Crystal  Symmetry  System  Functional  Remark  Result
L21 Co2FeAl  -  silver atom occupying a cobalt lattice site, Ag doping level: 25%  LDA (VWN)  -  density of states N(E) averaged over approximately EF ± 0.4 eV 0.814 states/eV per atom; spin polarization P close to the Fermi level -50.76 %; net spin magnetic moment per cell 8.962 μ_B; maximum local spin moment 2.656 μ_B
MnB2GeO6  R-3, No. 148  silicon atom occupying a boron lattice site, 1/8 substitution  r2SCAN+rVV10  -  ΔE_sub 2.3 eV
TiCo2Al2  -  slab cut parallel to the (100) plane, thickness t ≈ 11 Å  r2SCAN  -  total magnetic moment per atom 0.5 μB per atom
Ti8CoNi3  C2/m  -  HSE06  -  calculated Eg 0.0 eV
ordered Mg0.125Cd0.75Zn0.125Se  P-42m, No. 111  neutral cadmium vacancy (site 2 of 3), 32-atom supercell, elemental reference states  TM  doubtful: it includes the strain energy of another functional's geometry  E_form 3.4 eV
Ba2SrMg  P4mm  -  N12-SX  -  density of states N(E) averaged over approximately EF ± 0.4 eV 1.109 states/eV per atom
Pt2AgSn4  R-3m, No. 166  antimony atom occupying a tin lattice site (4-fold site), 1/16 substitution  HSE06  -  density of states N(E) averaged over approximately EF ± 0.4 eV 0.309 states/eV per atom
Ir4Cu  I4/m, No. 87  silver atom occupying an iridium lattice site, Ag doping level: 6.25%  r2SCAN  -  density of states N(E) averaged over approximately EF ± 0.4 eV 0.862 states/eV per atom
CrClBr2  C2/m, No. 12  nanosheet, 2L  HSE06  -  calculated Eg 3.1 eV
SrLa2Mg3Pd6Hg3  F222, No. 22  -  HSE06  doubtful: it includes the strain energy of another functional's geometry  enthalpy of formation -0.7 eV per atom
MgMn2Pd5  C2/m, No. 12  zinc atom occupying a palladium lattice site (next to 2 Mg, 4 Mn and 6 Pd), 1/20 substitution  PBEsol  doubtful: it relaxed to a cell whose proportions differ from the given one's by over 8%  density of states N(E) averaged over approximately EF ± 0.4 eV 0.494 states/eV per atom; spin polarization P close to the Fermi level 0.08 %; net spin magnetic moment per cell 0.447 μ_B; maximum local spin moment 3.704 μ_B
ordered LaP0.2As0.8  Immm, No. 71  -  PBEsol  -  bulk modulus B0 72 GPa
Ga5AlN2P4  Cm  -  r2SCAN  -  unit-cell parameter a 13.57 Å; cell parameter along the b axis 3.629 Å; unit-cell edge length c 8.588 Å
CuTi2Sb3  P-4m2, No. 115  germanium atom occupying an antimony lattice site (5-fold site), 1/12 substitution  LDA  doubtful: it includes the strain energy of another functional's geometry  ΔE_sub 0.6 eV
WTiO4  I-4m2  -  PBEsol  -  shear modulus (VRH average) 108.8 GPa; aggregate Young's modulus Y (VRH) 275.4 GPa; elastic stiffness c11 635.8 GPa; elastic stiffness c12 129.2 GPa; elastic stiffness c13 46.16 GPa; elastic stiffness c33 251.1 GPa
ordered GaP0.6As0.4  Imm2, No. 44  -  BLYP  -  electron effective mass 0.07 mₑ
LaGaSe2(110) surface  Pmc21, No. 26  10.2 Å thin film  HSE06  -  γ_surf 0.6 J m-2
Pt8Pd  -  slab cut parallel to the (110) plane, around 12 Å thick, {100} surface in the parent cubic setting, substitutional Ir on the outermost Pt sites  HSE06  -  calculated Eg 0.0 eV
NiCuSn2(11-20) surface  P-3m1, No. 164  8.0 Å thin film  SCAN+rVV10  doubtful: it includes the strain energy of another functional's geometry  γ_surf 1.4 J m-2
ordered In0.5Al0.5Se  Pnma, No. 62  -  LDA  doubtful: it includes the strain energy of another functional's geometry  enthalpy of formation -0.6 eV per atom
okayamalite (Ca2B2SiO7)  -  bismuth atom occupying a calcium lattice site, 1/8 substitution  HLE17  -  net spin magnetic moment per cell 1.006 μ_B; maximum local spin moment 0.469 μ_B
PtIn2  -  (101) film, about 11 Å thick, with Ga for the outermost In  r2SCAN  doubtful  density of states N(E) averaged over approximately EF ± 0.2 eV 0.457 states/eV per atom
Zr3Al2O  P4132, No. 213  -  PBEsol  -  enthalpy of formation -1.3 eV per atom
La3Pd2Au3  Cmcm, No. 63  -  PBEsol  -  enthalpy of formation -0.8 eV per atom
Cu2HfSSe2  P-1, No. 2  neutral copper on the hafnium site, 24-atom supercell, elemental reference states  HSE06  doubtful: it includes the strain energy of another functional's geometry  E_form 6.0 eV
NaAgCl6  P-1  neutral Na interstitial, 32-atom cell  HSE06+D3(BJ)  -  calculated largest Eg near the Fermi energy 1.430 eV; calculated E_LUMO − E_HOMO 0.149 eV; net spin magnetic moment per cell 1 μ_B; maximum local spin moment 0.323 μ_B
TiV2NiSi2  R-3m, No. 166  neutral nickel vacancy, 24-atom supercell, elemental reference states  LDA  doubtful: it includes the strain energy of another functional's geometry  E_form 0.7 eV
Y4O  Pm-3m, No. 221  chlorine atom occupying an oxygen lattice site, 1/8 substitution  r2SCAN  -  density of states N(E) averaged over approximately EF ± 0.4 eV 1.177 states/eV per atom
ordered TiVGe0.5Si0.5  P4mm, No. 99  hafnium atom occupying a vanadium lattice site, 1/8 substitution  r2SCAN  -  unit-cell parameter a 3.582 Å; unit-cell edge length c 7.041 Å; average bond length at the dopant site (8 nearest neighbors) 2.638 Å; relative change in volume per atom 2.708 %
FeCu4S4  I-42m, No. 121  cobalt atom occupying an iron lattice site, 1/4 substitution  PET-OMat-S (machine-learned potential)  -  ΔE_sub 0.4 eV
PbGe3O8  P2, No. 3  -  r2SCAN  -  avg. distance from Pb to its 6 NNs 2.139 Å; avg. distance from Ge to its 6 NNs 1.918 Å
Sr5Ga9  C2/m, No. 12  neutral gallium vacancy (3-fold site), 42-site supercell, μ_Sr at the Sr-rich limit  r2SCAN-L  doubtful: it includes the strain energy of another functional's geometry  E_form 1.0 eV